DFT (PBEsol) predicts that Cd1 Cl6 K2 Sn1 [R3] (remark: without LO-TO splitting) has a top optical phonon of 253 cm-1.
HSE06 hybrid DFT predicts that ScHf3C2Te2 [P-6m2] (remark: doubtful: it includes the strain energy of another functional's geometry) has an energy relative to the P3m1 order of -0.677 meV/atom.
HSE06 hybrid DFT gives LaCr2AlO6 [R3] (remark: not the ground state) a theoretical band gap of 4.01 eV.
LAK predicts that InAl4As4Sb [I-4m2] (+2.4% biaxial strain in the (001) plane, other dimensions held) has a mean electron mass of 0.14 m_e.